{"compound": "InGa3S4", "space_group": "P3m1", "system": "on the lattice of InGa3Se4", "method": "HSE06@PBE", "calculated electronic band gap [eV]": 1.49}
{"compound": "B6N5P", "space_group": "P-6m2, No. 187", "method": "HSE06@PBE", "calculated smallest valence-to-conduction band gap at the same k-point [eV]": 0.581}
{"compound": "Mg2HfGeO6", "space_group": "R3", "method": "MACE-MPA-0 (machine-learned potential)", "elastic stiffness coefficient c44 [GPa]": 68.25, "Poisson's ratio (Hill)": 0.266, "polycrystalline longitudinal elastic wave velocity vl [km/s]": 6.412, "isotropic aggregate VS [km/s]": 3.618, "Debye temperature from elastic constants [K]": 540.8}
{"compound": "CuAl", "space_group": "R-3m, No. 166", "system": "(10-10) in-plane biaxial strain of -0.5%", "method": "r²SCAN", "electronic density of states near the Fermi level (within about 0.2 eV) [states/eV per atom]": 0.298}
{"compound": "PbSi9", "space_group": "I-4", "method": "PET-OMat-S (machine-learned potential)", "elastic stiffness coefficient c44 [GPa]": 62.30, "Poisson's ratio (Hill)": 0.230, "polycrystalline longitudinal elastic wave velocity vl [km/s]": 6.447, "isotropic aggregate VS [km/s]": 3.818, "Debye temperature from elastic constants [K]": 449.7}
{"compound": "ordered InP0.5As0.5", "space_group": "F-43m, No. 216", "method": "GGA-PBEsol", "energy relative to the R3m ordering [meV/atom]": 0.001}
{"compound": "AlIn2As3", "space_group": "I-4m2, No. 119", "system": "ε_[110] = -3%, uniaxial", "method": "MACE-MPA-0 (machine-learned potential)", "atomic volume [Å³/atom]": 27.2}
{"compound": "Zn2MgO3", "space_group": "P3m1, No. 156", "system": "+1.5% (0001) biaxial strain, out-of-plane dimension fixed", "method": "vdW-DF-cx", "total energy per atom referenced to zero strain [meV/atom]": 4.632, "direction-averaged in-plane stress σip (positive for tension) [GPa]": 4.052}
{"compound": "NbFeLiO4", "space_group": "Imma, No. 74", "system": "alternating spin-up and spin-down (110) planes", "method": "DFT-LDA", "magnetic moment per atom [μB per atom]": 0.00}
{"compound": "elpasolite-type InAgCs2F6", "system": "ε_[001] = +3%, uniaxial", "method": "HSE06@PBE", "calculated electronic band gap [eV]": 3.94}
{"compound": "NbZrN2", "space_group": "P-6m2, No. 187", "system": "(0001) in-plane biaxial strain of -0.5%", "method": "GGA-PBE", "electronic density of states near the Fermi level (within about 0.2 eV) [states/eV per atom]": 0.362, "Fermi velocity averaged over the Fermi surface [10⁵ m/s]": 4.361}
{"compound": "ordered W0.5Mo0.5N", "space_group": "P63/mmc, No. 194", "method": "DFT-LDA", "atomic volume [Å³/atom]": 9.8}
{"compound": "TaTiO4", "space_group": "P-421m, No. 113", "system": "-2.25% (001) biaxial strain, out-of-plane dimension fixed", "method": "HSE", "magnetic moment per atom [μB per atom]": 0.17}
{"compound": "CuBa2HgO4", "space_group": "P4/mmm, No. 123", "system": "ε_[100] = +1.5%, uniaxial", "experimental value": "unstrained CuBa2HgO4 (P4/mmm): a = 3.878, c = 9.507 Å", "method": "GGA-PBEsol", "c-axis lattice parameter [angstrom]": 9.545, "ρ [g/cc]": 6.956, "mean nearest-neighbor separation [angstrom]": 2.138, "distance from barium to the closest atom in its first coordination shell [angstrom]": 2.690, "first-shell Ba bond distance (max.) [angstrom]": 2.895}
{"compound": "AlCdTi4C2", "space_group": "P-6m2, No. 187", "method": "MACE-MPA-0 (machine-learned potential)", "ΔHf [eV atom⁻¹]": -0.67}
{"compound": "Nb2LiAgO6", "space_group": "R3, No. 146", "system": "keeping the NaLiNb2O6 lattice", "method": "HSE06@PBE", "calculated smallest valence-to-conduction band gap at the same k-point [eV]": 4.312}